We ran HSE on Be on B's site next to N on B's site in h-BN [P63/mmc] (at the measured lattice, charge 0, spin 1/2, about Cs symmetry, nucleus: N with 1 N at 1.34 Å, 1 B at 1.45 Å and 1 Be at 1.59 Å, 1.34 Å from the atom with the most spin) and found that its ¹⁴N A-tensor eigenvalue of smallest magnitude is -6.92 MHz, its ¹⁴N principal hyperfine coupling constant (middle by magnitude) is -7.45 MHz, its ¹⁴N HFC tensor principal value of greatest magnitude is 22.9 MHz and its core contribution to A_iso(¹⁴N) is -8.91 MHz.

We ran HSE on the complex formed by N replacing O and Li replacing Ga in monoclinic gallium oxide (charge 0, spin 1/2, on the O site with 3 Ga at a mean 1.91 Å and the Ga site with 6 O at a mean 2.00 Å, about C1 symmetry, nucleus: N with 1 O at 1.36 Å and 2 Ga at 1.94 to 2.11 Å, part of the defect and with the most spin) and found that its ¹⁴N A-tensor eigenvalue of smallest magnitude is 0.61 MHz, its ¹⁴N principal hyperfine coupling constant (middle by magnitude) is -2.14 MHz, its ¹⁴N HFC tensor principal value of greatest magnitude is 113 MHz and its core contribution to A_iso(¹⁴N) is -37.8 MHz.

We ran HSE on the complex formed by P replacing N and B replacing Ga in gallium nitride (GaN) (charge +1, spin 1/2, about Cs symmetry, nucleus: N with 1 B at 1.57 Å and 3 Ga at 2.02 to 2.05 Å, 2.83 Å from the atom with the most spin, mean of 2 alike) (remark: this charge is never the stable one) and found that its ¹⁴N A-tensor eigenvalue of smallest magnitude is 5.61 MHz, its ¹⁴N principal hyperfine coupling constant (middle by magnitude) is 5.69 MHz, its ¹⁴N HFC tensor principal value of greatest magnitude is 20.8 MHz and its core contribution to A_iso(¹⁴N) is -5.10 MHz.

We ran HSE on C on N's site next to N on O's site in Si2N2O [Cmc21] (charge +1, spin 1/2, about C1 symmetry, nucleus: N with 1 C at 1.48 Å and 2 Si at 1.71 to 1.87 Å, part of the defect and with the most spin) and found that its ¹⁴N A-tensor eigenvalue of smallest magnitude is -3.17 MHz, its ¹⁴N principal hyperfine coupling constant (middle by magnitude) is -3.69 MHz, its ¹⁴N HFC tensor principal value of greatest magnitude is 67.4 MHz and its core contribution to A_iso(¹⁴N) is -23.5 MHz.

When Rh on Si's site in beta-Si3N4 [P63/m] (charge -2, spin 3/2, about Cs symmetry, nucleus: N with 2 Si at 1.64 Å and 1 Rh at 2.04 Å, 2.04 Å from the atom with the most spin, mean of 2 alike) is calculated with HSE, the ¹⁴N A-tensor eigenvalue of smallest magnitude is 4.11 MHz, the ¹⁴N principal hyperfine coupling constant (middle by magnitude) is 4.82 MHz, the ¹⁴N HFC tensor principal value of greatest magnitude is 8.60 MHz and the core contribution to A_iso(¹⁴N) is -1.70 MHz.

We ran HSE on the complex formed by Hf replacing Al and Ge replacing Al in aluminum nitride (AlN) (charge -1, spin 1/2, about Cs symmetry, nucleus: N with 4 Al at 1.89 to 1.91 Å, 3.5 Å from the atom with the most spin, mean of 2 alike) and found that its ¹⁴N A-tensor eigenvalue of smallest magnitude is 5.74 MHz, its ¹⁴N principal hyperfine coupling constant (middle by magnitude) is 5.80 MHz, its ¹⁴N HFC tensor principal value of greatest magnitude is 7.39 MHz and its core contribution to A_iso(¹⁴N) is -0.34 MHz.

We ran HSE on N on O's site next to N on O's site in HfZrO4 [Pc] (polar orthorhombic phase, Hf and Zr in alternate (001) planes, charge -1, spin 1/2, on the O site with 2 Hf and 1 Zr at a mean 2.11 Å and the O site with 2 Hf and 2 Zr at a mean 2.19 Å, about C1 symmetry, nucleus: N with 2 Hf at 2.10 to 2.17 Å and 1 Zr at 2.21 Å, part of the defect and with the most spin) (remark: this charge is never the stable one) and found that its ¹⁴N A-tensor eigenvalue of smallest magnitude is -16.6 MHz, its ¹⁴N principal hyperfine coupling constant (middle by magnitude) is -17.4 MHz, its ¹⁴N HFC tensor principal value of greatest magnitude is 91.4 MHz and its core contribution to A_iso(¹⁴N) is -36.7 MHz.

We ran HSE on the complex formed by Zn replacing In and N replacing O in c-indium oxide (charge -1, spin 1/2, on the In site with 6 O at a mean 2.19 Å, about C1 symmetry, nucleus: N with 3 In at 2.11 to 2.16 Å, part of the defect and with the most spin) and found that its ¹⁴N A-tensor eigenvalue of smallest magnitude is -11.6 MHz, its ¹⁴N principal hyperfine coupling constant (middle by magnitude) is -12.0 MHz, its ¹⁴N HFC tensor principal value of greatest magnitude is 105 MHz and its core contribution to A_iso(¹⁴N) is -40.6 MHz.

When the complex formed by N replacing O and N replacing O in ferroelectric orthorhombic hafnium oxide (charge +3, spin 1/2, on the O site with 3 Hf at a mean 2.10 Å and the O site with 4 Hf at a mean 2.18 Å, about C1 symmetry, nucleus: N with 1 N at 1.17 Å and 3 Hf at 2.24 to 2.70 Å, part of the defect and with the most spin) is calculated with HSE (remark: the electron may be partly the host's own), the ¹⁴N A-tensor eigenvalue of smallest magnitude is -15.0 MHz, the ¹⁴N principal hyperfine coupling constant (middle by magnitude) is -16.7 MHz, the ¹⁴N HFC tensor principal value of greatest magnitude is 60.6 MHz and the core contribution to A_iso(¹⁴N) is -25.6 MHz.

When N on As's site next to Sn on Ga's site in zinc-blende GaAs [F-43m] (charge 0, spin 1/2, about C3v symmetry, nucleus: N with 3 Ga at 2.03 Å and 1 Sn at 2.37 Å, part of the defect and with the most spin) is calculated with HSE, the ¹⁴N A-tensor eigenvalue of smallest magnitude is 113 MHz, the ¹⁴N principal hyperfine coupling constant (middle by magnitude) is 113 MHz, the ¹⁴N HFC tensor principal value of greatest magnitude is 138 MHz and the core contribution to A_iso(¹⁴N) is -6.58 MHz.

We ran HSE on the complex formed by N replacing O and N replacing O in C-type yttrium oxide (charge -1, spin 1/2, about C2 symmetry, nucleus: N with 4 Y at 2.25 to 2.35 Å, part of the defect and with the most spin, mean of 2 alike) (remark: this charge is never the stable one) and found that its ¹⁴N A-tensor eigenvalue of smallest magnitude is -2.79 MHz, its ¹⁴N principal hyperfine coupling constant (middle by magnitude) is -3.43 MHz, its ¹⁴N HFC tensor principal value of greatest magnitude is 61.9 MHz and its core contribution to A_iso(¹⁴N) is -22.6 MHz.